Simulation summary

| Formula | Space group | Case | Method | Remark | Result |
|---|---|---|---|---|---|
| trigonal Mg₅CaAs₄ | P3̄m1 | - | PBEsol | - | volume 22 Å^3/atom |
| tetragonal CuAuY₂ | P4/mmm | - | LDA | - | density of states N(E) averaged over approximately E_F ± 0.2 eV 0.594 states/eV per atom; ⟨v_F⟩ 5.394 10⁵ m/s |
| Nb6PtAl | Pm-3 | - | HSE12s | - | volume 17 Å^3/atom |
| BaGeAs2O8 | C2/m | -0.5% biaxial strain in the (001) plane | r2SCAN | without LO-TO splitting | highest Γ-point phonon frequency 938 1/cm |
| orthorhombic Zr₃La | Pmm2 | - | r2SCAN | - | density of states N(E) averaged over approximately E_F ± 0.2 eV 1.170 states/eV per atom; ⟨v_F⟩ 2.818 10⁵ m/s; Drude ħω_p (rms average over x, y and z) 3.473 eV; directionally averaged resistivity–mean free path product 14.31 10⁻¹⁶ Ω m² |
| tetragonal Zn₂CdMg₂Te₅ | I4̄m2 | - | HSEsol | - | elastic stiffness constant C13 37.29 GPa; elastic stiffness constant C33 61.29 GPa; elastic stiffness constant C44 22.39 GPa; Poisson's ratio (Hill) 0.329; polycrystalline longitudinal sound velocity 3.690 km s⁻¹; v_t (polycrystal) 1.861 km s⁻¹ |
| AuAgCl6 | R-3 | - | HSE06 | - | computed E_g^dir 1.589 eV |
| BaSrMg4 | F-43m | - | PBEsol | - | minimum optical phonon frequency ω_min at the Γ point (imaginary modes negative) 91.74 1/cm; electron-phonon coupling strength λ 0.466; electronic mean free path ℓ at room temperature 4.595 nm |
| orthorhombic Mo₃Co | Immm | -0.5% [001] uniaxial strain | r2SCAN | - | minimum optical phonon frequency ω_min at the Γ point (imaginary modes negative) 156.9 1/cm |
| InGaS2 | P21/m | +0.8% biaxial strain in the (010) plane | PBEsol | without LO-TO splitting | highest Γ-point phonon frequency 412 1/cm |
| monoclinic ZnSi | P2₁/m | - | r²SCAN-L | doubtful | ⟨v_F⟩ 7.390 10⁵ m/s |
| orthorhombic NiMnBaAs₂ | F222 | - | PBEsol | - | density of states N(E) averaged over approximately E_F ± 0.4 eV 0.718 states/eV per atom; spin polarization P close to the Fermi level 19.67 %; maximum site-projected spin moment 2.861 μB |
| Fe3GaSi2 | P4/mmm | - | PBEsol | - | volume 11 Å^3/atom |
| orthorhombic Al₄Au₄Zr₃Hf | Imm2 | - | r2SCAN | doubtful: the cells may differ in a second way, such as a distortion that only some of them made, so their differences needn't come from the stated change | density of states N(E) averaged over approximately E_F ± 0.4 eV 0.330 states/eV per atom; highest phonon frequency at q = 0 for the cell used in the calculation 362.4 1/cm |
| rhombohedral BaNa₄P₂ | R3̄m | - | PET-OMat-S+D3(BJ) (machine-learned potential) | without LO-TO splitting | highest Γ-point phonon frequency 256 1/cm |
| rhombohedral CuNi₂PdSc₄ | R3̄m | - | PBEsol | - | density of states N(E) averaged over approximately E_F ± 0.2 eV 0.656 states/eV per atom |
| trigonal RuHfI₆ | P3̄1m | under biaxial strain of +0.75% in the (0001) plane | rVV10 | - | minimum optical phonon frequency ω_min at the Γ point (imaginary modes negative) -49.62 1/cm |
| tetragonal Al₃In₂P₅ | I4̄m2 | at p = 2 GPa | r2SCAN | - | computed E_g^dir 1.722 eV |
| tetragonal Ni₂Pt₄ZrHf | I4/mmm | - | HSE06 | - | polycrystalline longitudinal sound velocity 4.843 km s⁻¹; v_t (polycrystal) 2.644 km s⁻¹; Debye temperature from elastic constants 355.6 K |
| tetragonal AuCs₂H₅ | I4mm | - | PBEsol | - | electron band mass 0.75 m₀ |
| Cr3Si-type PtTa₃ | - | - | MACE-MPA-0 (machine-learned potential) | - | minimum optical phonon frequency ω_min at the Γ point (imaginary modes negative) 76.22 1/cm |
| InSbTe3 | R3m | +4.5% shear strain between [1-100] and [0001] | rVV10 | - | density of states N(E) averaged over approximately E_F ± 0.2 eV 0.161 states/eV per atom; E_strain 0.412 meV per atom; τ_shear 0.101 GPa |
| trigonal ZnCd₃Se₂Te₂ | P3m1 | - | PET-OMat-S (machine-learned potential) | - | heat of formation -0.5 eV atom⁻¹ |
| monoclinic SnPd₅ | C2/m | - | HSE06 | without LO-TO splitting | highest Γ-point phonon frequency 213 1/cm |
| TaTi3Ge2 | I4mm | - | HSE06 | - | heat of formation -0.6 eV atom⁻¹ |
| TaW2N3 | R32 | - | r²SCAN+SOC | - | heat of formation -0.5 eV atom⁻¹ |
| hafnium indium carbide MAX phase | - | - | TM | - | volume 17 Å^3/atom |
| tetragonal PdPtAl₂ | P4/mmm | - | r²SCAN+rVV10 | - | heat of formation -1.0 eV atom⁻¹ |
| tetragonal AlTi₂YC | P4/mmm | - | LDA | doubtful: the cell and its end members may not have kept one structure | mixing energy relative to Y₃AlC and Ti₃AlC in the Pm3̄m structure 142.5 meV per atom |
| monoclinic Bi₂Te₅ | C2/m | - | rVV10 | - | minimum optical phonon frequency ω_min at the Γ point (imaginary modes negative) 21.10 1/cm |
| tetragonal RuNb | P4/nmm | - | LAK | - | computed band gap 0.0 eV |
| cubic HgCs₂Se | Fm3̄m | - | PBEsol | - | minimum optical phonon frequency ω_min at the Γ point (imaginary modes negative) 37.88 1/cm; average high-frequency dielectric constant 6.726; orientationally averaged refractive index in the long-wavelength limit 2.593; Δn (n_e − n_o) 0.000 |